First-principles data

rhombohedral strontium iron copper oxide Sr2FeCuO6 (R-3, No. 148), fixed Sr2FeAuO6 cell by MVS → density of states within about 0.2 eV of the Fermi energy 0.464 states/eV per atom, spin polarisation near the Fermi level -93.12 %, largest atomic spin magnetic moment 2.881 μB
ZrRh2 (P63/mmc) by r²SCAN+rVV10 → density of states within about 0.2 eV of the Fermi energy 0.518 states/eV per atom
rhombohedral ScZrPSe (R3m, No. 160) by DFT (LDA) → density of states within about 0.2 eV of the Fermi energy 0.290 states/eV per atom, average Fermi velocity 3.341 10⁵ m/s
tetragonal TiCoPtGa intermetallic (I-4m2, No. 119) by BLYP → density of states within about 0.2 eV of the Fermi energy 0.611 states/eV per atom, average Fermi velocity 1.875 10⁵ m/s
PtNiSi2 (Pmn21) by DFT (r2SCAN) → density of states within about 0.2 eV of the Fermi energy 0.270 states/eV per atom
trigonal BaOsAsO6 (P312, No. 149) by BLYP (remark: not the ground state) → density of states within about 0.2 eV of the Fermi energy 0.522 states/eV per atom, spin polarisation near the Fermi level 76.10 %, largest atomic spin magnetic moment 0.653 μB
rhombohedral MgSn2 intermetallic (R-3m, No. 166) by DFT-PBEsol → density of states within about 0.2 eV of the Fermi energy 0.316 states/eV per atom, average Fermi velocity 8.426 10⁵ m/s, modulus of rigidity (Hill average) 16.89 GPa, Young's modulus (Voigt–Reuss–Hill average) 44.63 GPa, single-crystal elastic constant C11 63.59 GPa, single-crystal elastic constant C12 30.17 GPa
Pd8TeS (P-4), -2.4% biaxial strain in the (001) plane by r²SCAN+SOC → density of states within about 0.2 eV of the Fermi energy 0.452 states/eV per atom, E_strained − E_unstrained 6.933 meV per atom, mean in-plane normal stress in the tension-positive convention -2.753 GPa
monoclinic Sn2Si3C3 (Pm, No. 6) by DFT-PBEsol → density of states within about 0.2 eV of the Fermi energy 0.192 states/eV per atom
La3O2S (P-3m1), on the lattice of La3N2S by DFT-PBEsol → density of states within about 0.2 eV of the Fermi energy 0.466 states/eV per atom, directionally averaged bare plasma frequency 4.146 eV, basal-plane Drude plasma energy ħω_p 3.867 eV, Drude plasma energy ħω_p along the c axis 4.654 eV, direction-averaged ρλ 17.03 10⁻¹⁶ Ω m², ab-plane ρ × λ 18.42 10⁻¹⁶ Ω m²
ε-Ti2N (P42/mnm), -0.75% uniaxial strain along [110] by DFT (r2SCAN) → density of states within about 0.2 eV of the Fermi energy 0.457 states/eV per atom, E_strained − E_unstrained 0.851 meV per atom, σ (uniaxial, tension positive) -2.957 GPa
rhombohedral ordered In0.5Ga0.5P0.5Sb0.5 (R3m, No. 160) by DFT (r2SCAN) → density of states within about 0.2 eV of the Fermi energy 0.100 states/eV per atom
tetragonal Y4Sc intermetallic (I4/m, No. 87), fixed La4Sc cell by DFT-PBEsol → density of states within about 0.2 eV of the Fermi energy 1.745 states/eV per atom, directionally averaged bare plasma frequency 3.275 eV, basal-plane Drude plasma energy ħω_p 3.073 eV, Drude plasma energy ħω_p along the c axis 3.645 eV, direction-averaged ρλ 13.02 10⁻¹⁶ Ω m², ab-plane ρ × λ 14.61 10⁻¹⁶ Ω m²
hexagonal tungsten titanium carbide W2Ti3C5 (P-6m2, No. 187) by DFT (LDA) → density of states within about 0.2 eV of the Fermi energy 0.685 states/eV per atom, largest atomic spin magnetic moment 0.000 μB
tetragonal Ta2MnFeRu4 intermetallic (I4/mmm, No. 139) by hybrid DFT (HSE06) → density of states within about 0.2 eV of the Fermi energy 0.252 states/eV per atom, spin polarisation near the Fermi level 52.08 %, largest atomic spin magnetic moment 4.150 μB
orthorhombic Mo2RuNi intermetallic (Pmmm, No. 47) by r²SCAN+rVV10 → density of states within about 0.2 eV of the Fermi energy 0.882 states/eV per atom, average Fermi velocity 3.691 10⁵ m/s